DFT results

[r2SCAN+rVV10] parallel bilayer of InSe in AbbA AbbA stacking, +4% in-plane biaxial strain, sites labeled bottom to top, uppercase for anions and lowercase for cations (remark: not checked against measurements): ΔE vs. AbbA BccB stacking = 108.03 meV per unit cell, interlayer distance between facing atomic planes = 3.918 Å